First-principles data

r2SCAN, at 300 K with vibrations run on CaPt3O6 in C2/m finished: volume at 300 K with vibrations by r2SCAN = 14.56 Å³ per atom